Simulation summary

MoNiGa (space group P-62m), using the TaNiGa cell parameters / AM05 / DOS near E_F (about ±0.2 eV) 1.268 states/eV per atom